Crystal	System	Theory	Remark	Result
amorphous gallium zinc oxide with an atomic Ga:Zn ratio of 1:1	Ga atom (bonded to 5 O; to 4 O without the defect; 2.44 Å from the defect) at interstitial H (charge +1; as a hydroxyl; nearest metals Ga at 2.4 Å, Zn at 2.7 Å, Ga at 2.8 Å, Zn at 2.8 Å and Ga at 3.4 Å)	r2SCAN meta-GGA	such values missed their lab check; a learned potential made the glass	C_Q(⁷¹Ga) 19.3 MHz; EFG tensor asymmetry 0.62
amorphous indium gallium oxide with an atomic In:Ga ratio of 1:5	Ga atom (bonded to 4 O at 1.80 to 1.88 Å) (the lower in coupling of 2 such), pristine, quenched model 4	r²SCAN with semicore states	such values missed their lab check; a learned potential made the glass	C_Q(⁷¹Ga) 14.7 MHz
Ga<sub>2</sub>O<sub>3</sub> with an amorphous structure	Ga atom (bonded to 4 O; 3.86 Å from the defect) at interstitial H (charge -1; as a hydroxyl; nearest metals Ga at 2.5 Å, Ga at 2.5 Å, Ga at 2.7 Å, Ga at 2.9 Å and Ga at 3.1 Å)	r2SCAN meta-GGA	such values missed their lab check; a learned potential made the glass; metals trap two of the electrons; the sign means little, as η is near 1	C_Q(⁷¹Ga) -15.7 MHz; EFG tensor asymmetry 0.99
amorphous phase of In-Ga-Zn-O with 1:4:1 cation stoichiometry	Ga atom (neighbours O at 1.84, 1.92, 1.95 and 2.11 Å; H at 1.66 Å; nearest metal Ga at 2.86 Å; 1.66 Å from the defect) at interstitial H (charge -1; as H on metal; nearest metals Ga at 1.7 Å, Zn at 1.9 Å, Ga at 2.5 Å, Ga at 2.6 Å and Ga at 3.2 Å)	LAK on r²SCAN geometries	such values missed their lab check; a learned potential made the glass; usually not the lowest form at this charge	C_Q(⁷¹Ga) -20.6 MHz; EFG tensor asymmetry 0.59
amorphous InGaZnO<sub>4</sub> quenched at 3 K/ps	Ga atom (with a share of the trapped electrons; neighbours O at 1.84, 1.96 and 1.97 Å; nearest metal Zn at 2.44 Å; 1.64 Å from the defect) at an O vacancy holding one H (charge -1; as H on metal; the missing O was bonded to 2 Ga and 2 Zn; nearest metals Ga at 1.6 Å, Zn at 1.7 Å, Zn at 2.0 Å, Ga at 2.5 Å and Zn at 3.4 Å)	HSE06 on r²SCAN geometries	such values missed their lab check; a learned potential made the glass; it may ionize in a larger cell; metals trap two of the electrons, and in HSE06 such forms are almost never as stable as charge +1; the sign means little, as η is near 1	C_Q(⁷¹Ga) 21.0 MHz; EFG tensor asymmetry 0.91
amorphous gallium zinc oxide with an atomic Ga:Zn ratio of 2:1	Ga atom (bonded to 4 O; 3.59 Å from the defect) at an O vacancy (charge +2; the missing O was bonded to 2 Ga and 1 Zn; nearest metals Zn at 1.8 Å, Ga at 2.1 Å, Ga at 2.6 Å, Zn at 3.0 Å and Ga at 3.3 Å)	LAK on r²SCAN geometries	such values missed their lab check; a learned potential made the glass	C_Q(⁷¹Ga) -19.8 MHz
amorphous gallium zinc oxide with an atomic Ga:Zn ratio of 5:1	Ga atom (neighbours O at 1.82, 1.86 and 1.88 Å; H at 1.55 Å; nearest metal Ga at 3.14 Å; 1.55 Å from the defect) at an O vacancy holding one H (charge +1; as H on metal; the missing O was bonded to 3 Ga; nearest metals Ga at 1.8 Å, Ga at 2.3 Å, Ga at 3.1 Å, Zn at 3.1 Å and Ga at 3.5 Å)	LAK on r²SCAN geometries	such values missed their lab check; a learned potential made the glass	C_Q(⁷¹Ga) -24.1 MHz; EFG tensor asymmetry 0.19
amorphous phase of In-Ga-Zn-O with 2:1:3 cation stoichiometry	Ga atom (bonded to 5 O at 1.91 to 2.10 Å), pristine, quenched model 5	LAK on r²SCAN geometries	such values missed their lab check; a learned potential made the glass	C_Q(⁷¹Ga) 13.4 MHz
amorphous phase of In-Ga-Zn-O with 2:3:1 cation stoichiometry	Ga atom (bonded to 4 O at 1.82 to 1.89 Å), pristine, quenched model 6	r²SCAN with semicore states	such values missed their lab check; a learned potential made the glass	C_Q(⁷¹Ga) 10.1 MHz
amorphous indium gallium oxide with an atomic In:Ga ratio of 1:2	Ga atom (bonded to 5 O; 3.35 Å from the defect) at an O vacancy (charge +2; the missing O was bonded to 1 In and 2 Ga; nearest metals Ga at 2.1 Å, Ga at 2.2 Å, In at 2.9 Å, In at 3.3 Å and Ga at 3.4 Å)	LAK on r²SCAN geometries	such values missed their lab check; a learned potential made the glass	C_Q(⁷¹Ga) -29.1 MHz
amorphous phase of In-Ga-Zn-O with 3:1:1 cation stoichiometry	Ga atom (neighbours O at 1.81, 1.83, 1.89 and 1.91 Å; nearest metal Ga at 2.63 Å; 2.86 Å from the defect) at an O vacancy (charge +2; the missing O was bonded to 2 In, 1 Ga and 1 Zn; nearest metals Zn at 2.3 Å, In at 2.5 Å, In at 2.7 Å, Ga at 2.9 Å and In at 3.1 Å)	LAK on r²SCAN geometries	such values missed their lab check; a learned potential made the glass; the sign means little, as η is near 1	C_Q(⁷¹Ga) -25.0 MHz; EFG tensor asymmetry 0.94
amorphous phase of In-Ga-Zn-O with 10:1:1 cation stoichiometry	Ga atom (bonded to 4 O; to 5 O without the defect; 3.51 Å from the defect) at interstitial H (charge -1; as a hydroxyl; nearest metals Zn at 2.5 Å, In at 2.6 Å, In at 2.8 Å, In at 2.9 Å and In at 3.3 Å)	HSE06 on r²SCAN geometries	such values missed their lab check; a learned potential made the glass; it may ionize in a larger cell; metals trap two of the electrons, and in HSE06 such forms are almost never as stable as charge +1	C_Q(⁷¹Ga) -17.3 MHz